Calculated properties

Formula, Space group, Case, Method, Remark, Substitution energy [eV]
GaAs, I-4m2, "Zn substituting for Ga, under -3% of biaxial strain in the (001) plane, 1 in 16", PBE+D3, doubtful: it includes the strain energy of another functional's geometry, 0.37
PtNiAl3 intermetallic, "P3m1, trigonal", "Mn(Ni), 1 out of 6", r²SCAN, doubtful, 1.58
ordered Ga0.6Al0.4P, "Cm, monoclinic", "Ge(P) (site 4 of 5), 1 out of 15", GGA-PBEsol, doubtful: it includes the strain energy of another functional's geometry, 2.14
Ge2HfN4, "Cc, monoclinic", "O(N) (site 4 of 4), 1 out of 16", GGA-PBEsol, -, -1.10
Ta2WMoP4 (tantalum tungsten molybdenum phosphide), "Amm2, orthorhombic", "O(P) (next to 1 Mo, 4 Ta and 1 W), 1 out of 12", r2SCAN+D3(BJ), doubtful: it includes the strain energy of another functional's geometry, -0.04
Li2FeCoP2 (lithium iron cobalt phosphide), "P-4m2, tetragonal", "Cu(Li), 1 out of 8", SevenNet-l3i5 (machine-learned potential), -, 0.93
MgFe2O4, Imma, "Zn substituting for Mg, 1 in 4", r²SCAN, doubtful: it includes the strain energy of another functional's geometry, 2.56
TaGa3, I4/mmm, "Ge substituting for Ga (site 1 of 2), 1 in 27", PET-OMAD-S (machine-learned potential), -, 0.51
ordered Ge0.1Si0.9, "Cm, monoclinic", "P(Si) (site 6 of 9), 1 out of 27", GGA-PBE, -, 0.26
TiIr2NbO8 (titanium iridium niobium oxide), "Cmmm, orthorhombic", "F(O) (next to 2 Ir and 1 Ti), 1 out of 16", r²SCAN, -, -0.56
Bi2TeI, "R-3m, rhombohedral", "As(Te), 1 out of 8", LDA, doubtful, 0.54
WSeS, "P-6m2, hexagonal", "Mo(W) (next to 6 Se), 1 out of 12", GGA-PBEsol, doubtful: it includes the strain energy of another functional's geometry, -0.42